- Zn2As2O7 (space group C2/m): DFT-PBEsol avg. NN distance at the Zn site (4 neighbors) 2.058 Å
- ZnSnGe$_{2}$O$_{7}$ (space group C2): DFT-r2SCAN avg. NN distance at the Zn site (4 neighbors) 2.054 Å
- Zn$_{2}$Sn$_{2}$GeO$_{8}$ (space group C2/m): DFT-r2SCAN avg. NN distance at the Zn site (4 neighbors) 1.960 Å
- Cd3ZnS2Se2 (space group Pm): DFT-PBE avg. NN distance at the Zn site (4 neighbors) 2.454 Å